Simulation summary

Task: estimate the PBE+D3 result for trigonal GaAl2N3 (P3m1) (+3% uniaxial deformation along [0001], cell otherwise fixed).
Answer: electron effective mass m* 0.23 mₑ

Q: What does GGA-PBEsol give for monoclinic SnGe3Se4 (C2/m) (+0.5% isotropic strain within the (001) plane)?
A: The average volume per atom is 22.8 A^3/atom.